DFT results

[r2SCAN+rVV10 shifted to the HSE06 gap] Fr3Sb [Fm-3m]: direct absorption at 589 nm = 25 per μm, efficiency of an ideal solar cell 0.5 μm thick by direct absorption = 14.1 %
[r2SCAN shifted to the HSE06 gap with spin–orbit coupling] cubic BiRb3: direct absorption at 589 nm = 27 per μm, efficiency of an ideal solar cell 0.5 μm thick by direct absorption = 3.2 %
[r2SCAN+rVV10 shifted to the HSE06 gap] AmAgCs2Cl6 [Fm-3m]: direct absorption at 589 nm = 0.00 per μm, efficiency of an ideal solar cell 0.5 μm thick by direct absorption = 9.8 %
[r2SCAN+U shifted to the HSE06 gap] MnBa2TeO6 [Fm-3m]: direct absorption at 589 nm = 0.00 per μm, efficiency of an ideal solar cell 0.5 μm thick by direct absorption = 3.2 %